- MgZrFe4 in No. 216: r2SCAN meta-GGA enthalpy of formation 0.0 eV per atom
- Cu5MgO8 in I-4m2: r2SCAN+U thermal-conductivity-weighted median phonon mean free path Λ50 at 300 K (Boltzmann transport, r2SCAN with Hubbard U) 95.9 nm, four-phonon scattering fraction for heat-carrying modes at 300 K from the Boltzmann transport equation with r2SCAN+U 7.5 %
- Al2WN3 in No. 156: r2SCAN meta-GGA enthalpy of formation -0.9 eV per atom
- Ba2BiF2 in No. 139: r2SCAN+rVV10 crystallographic density Dx 6.27 g cm⁻³, energy above the convex hull of competing phases 7 meV per atom, cohesive energy Ec 4.72 eV per atom, density of states at the Fermi level 0.18 per eV per atom
- Lu7BiMo4O24 in No. 1: r2SCAN+U crystallographic density Dx 8.16 g cm⁻³, energy above the convex hull of competing phases 3 meV per atom
- LiBeN in P4/nmm: vdW-DF3-opt2 enthalpy of formation -1.0 eV per atom
- Rb2PbO3 in No. 36, carriers: electrons: PBEsol, with the gap widened to HSE06's high-frequency dielectric constant with the band gap corrected to the HSE06 value 3.3, ε_static (Eg widened to the HSE06 value) 10.7
- Sc3P2S in No. 194: r2SCAN meta-GGA smallest unscreened plasma frequency for any polarisation direction 1.38 eV, ωp (maximum over directions) 4.10 eV, ωp (E ∥ a) 4.10 eV, plasma frequency for light polarized along b 4.10 eV, plasma frequency ωp along c 1.38 eV, rms electron velocity at the Fermi level 5.89 10⁵ m/s
- TaVO4 in No. 109: r2SCAN+U max. atomic moment 1.54 μ_B, μ0M 0.00 T, energy by which FM order is favored over the best competing order -17.8 meV per magnetic atom
- ZnAl4P4S in No. 160, temperature: 300, grain: 20: Boltzmann equation in PET-MAD, on a structure that the potential relaxed and DFT didn't direction-averaged κL for 20 nm grains at 300 K from the phonon BTE with an MLIP 6.47 W/mK
- LuBO3 in P63/m: PBE0 static dielectric constant ε0 9
- InMoTe2Br in No. 29: r2SCAN+rVV10 crystallographic density Dx 6.30 g cm⁻³, energy above the convex hull of competing phases 64 meV per atom, cohesive energy Ec 3.49 eV per atom
- V4SiC3 in No. 194: anisotropic Eliashberg theory in r2SCAN anisotropic Migdal–Eliashberg critical temperature Tc (r²SCAN, SOC-corrected where applicable) 14.8 K
- SnS in P213: r2SCAN+rVV10 crystallographic density Dx 4.62 g cm⁻³, energy above the convex hull of competing phases 122 meV per atom, cohesive energy Ec 3.67 eV per atom [experiment: SnS (Pnma): cohesive energy = 682 kJ/mol, or 3.53 eV per atom (heats of formation); SnS (orthorhombic, Pnma): density = 5.22 g/cm³ (298 K)]
- DyInI3Br in No. 7: r2SCAN+rVV10 enthalpy of formation -1.3 eV per atom
- GeWO4 in No. 113: r2SCANh enthalpy of formation -1.9 eV per atom